First-principles data

Within PET-OMAD-S (machine-learned potential), the (010) surface of ZrTi2N3 (space group Immm) (4.4 Å film) is found to have a surface energy of 1.35 J/m2.
MgCdSnGeO6 (space group R3) was studied in r²SCAN, where its hole mass (harmonic mean over directions) equals 1.931 m_e.
a CHf2N2V(0 1 0) slab (space group Imm2) (t_film = 4.4 Å) was studied in r2SCAN+rVV10 (remark: not the ground state; doubtful: it includes the strain energy of another functional's geometry), where its surface energy equals 1.89 J/m2.
Neutral Y_i in BiO2Y2 (space group I4/mmm) (25-atom simulation cell) was studied in r2SCAN+D3(BJ)-ATM, where its density of states within about 0.4 eV of the Fermi level equals 0.165 states/eV per atom.
Au substituting for Cd in Li4PdCdIn2 (space group R3m) (1 in 4) was studied in PET-MAD-S 1.6 (machine-learned potential), where its substitution energy equals -0.72 eV.
a monoclinic gallium(III) sulfide(0 1 0) slab (t_film = 9.8 Å) was studied in GGA-PBEsol, where its electron affinity equals 4.28 eV.
Within PET-OMat-S (machine-learned potential), AgAs4Co (space group P21/c) is found to have a lowest optical phonon at the zone centre (negative if imaginary) of 78.97 cm⁻¹.
a MoTaW(11-20) slab (space group P3m1) (t_film = 4.5 Å) was studied in rev-vdW-DF2 (remark: doubtful: it includes the strain energy of another functional's geometry), where its surface energy equals 3.21 J/m2.
Neutral Nb_Zr (site 2 of 2) in C4NbZr3 (space group R-3m) (32-atom simulation cell) was studied in r2SCAN+rVV10, where its density of states within about 0.4 eV of the Fermi level equals 0.238 states/eV per atom.
The (001) surface of MgGeO2 (space group Pnma) (5.0 Å film) was studied in SCAN, where its electron affinity equals 2.93 eV.
a theta-tantalum nitride(11-20) slab (t_film = 8.9 Å) was studied in GGA-PBE, where its work function equals 4.45 eV. In experiments on TaN (phase not stated), the work function is 4.3 eV (film, approximate, gate metal).
Within DFT-LDA, ZrTiPt2Si2 (space group Pmn21) (remark: doubtful: it includes the strain energy of another functional's geometry) is found to have an energy of formation of -1.14 eV/atom.
Within GGA-PBEsol, a CuKS2(1 0 0) slab (space group Cmcm) (t_film = 8.1 Å) is found to have a surface energy of 0.21 J/m2.
Within DFT-LDA, CaFe2Mg9 (space group P6/mmm) is found to have a net moment of 0.40 μB/atom.
Within GGA-PBEsol, neutral V_Ti (site 3 of 3) in Ba2O9SrTi3 (space group P4mm) (30 atoms per supercell, pure elements as reference) is found to have a defect formation energy of 14.53 eV.
N6Sc5Y (space group C2/m) was studied in DFT-LDA, where its energy of formation equals -2.26 eV/atom.